First-principles data

TaRhCo2 in P4/mmm, No. 123 | PET-OMat-S (machine-learned potential) (remark: without LO-TO splitting) | maximum zone-center phonon frequency (no LO-TO splitting): 246 cm-1
cubic WO3 | HSE06 hybrid DFT | calculated minimum direct band gap: 2.757 eV [experimental value: WO3 (P21/c): smallest direct gap 3.5 eV (direct optical gap, photoelectrochemical)]
ordered BiSbS1.5Se1.5 in R3m, No. 160 | PBE+D3(BJ) | electron effective mass m*: 0.19 m₀
AlN in P6_3/mmc, No. 194, -0.75% uniaxial strain along [11-20] | DFT (PBE) (remark: doubtful) | electron effective mass m*: 0.44 m₀
SbBN2 in R3m, No. 160 | vdW-DF-C09 | V/N: 10.9 Å3/atom
ordered ZnS0.5Te0.5 in R3m, No. 160, -1.6% biaxial strain in the (0001) plane | DFT (PBEsol) (remark: doubtful: the gap is so narrow that the bands may be inverted) | electron effective mass m*: 0.10 m₀
ZnSnO3 in R32, -3.6% biaxial strain in the (0001) plane, other dimensions held | DFT (PBE) | hole conductivity effective mass (directional harmonic mean): 1.532 m₀ | energy relative to the unstrained structure: 41.97 meV atom⁻¹ | mean in-plane stress σ∥ (positive = tensile): -16.57 GPa
TiPtS4 in P2/m, No. 10 | rev-vdW-DF2 | calculated minimum direct band gap: 0.476 eV
NiAg2O4 in I4_1/a, No. 88, on the lattice of NiCu2O4 | DFT (PBE) | average nearest-neighbor distance ⟨dNN⟩: 1.865 Å | mean Ag-site bond distance (CN = 4): 2.004 Å
ordered NiGe0.125Si0.875 in Cm, No. 8, -1.5% biaxial strain in the (001) plane, other dimensions held | DFT (PBEsol) (remark: doubtful) | energy relative to the unstrained structure: 7.112 meV atom⁻¹
CsW2N6 in Fd-3m, No. 227 | PET-MAD-S 1.6 (machine-learned potential) | Hill shear modulus: 18.46 GPa | E_VRH: 52.05 GPa | elastic stiffness constant C11: 110.2 GPa | elastic stiffness constant C12: 88.83 GPa | elastic stiffness constant C44: 26.66 GPa
CaRh2 in Fd-3m, at 2.5 GPa | DFT (PBE) (remark: without LO-TO splitting) | maximum zone-center phonon frequency (no LO-TO splitting): 263 cm-1
PbFCl-type BaFCl | DFT (PBE) (remark: without LO-TO splitting) | maximum zone-center phonon frequency (no LO-TO splitting): 272 cm-1
ordered ZnSn0.5Si0.25Ge0.25N2 in P1, No. 1, -3% biaxial strain in the (001) plane, other dimensions held | PBE0@PBE | calculated minimum direct band gap: 3.409 eV
YScSb4 in Amm2, No. 38, at 1 GPa | PET-OMat-S (machine-learned potential) | V/N: 25.6 Å3/atom
LiNbO3-type InFeO3 in R3c, No. 161, -1% biaxial strain in the (11-20) plane | DFT (PBEsol) (remark: not the ground state) | density of states within about 0.2 eV of the Fermi energy: 0.710 states/eV per atom | spin polarisation near the Fermi level: -65.47 % | largest on-site spin moment: 2.640 Bohr magnetons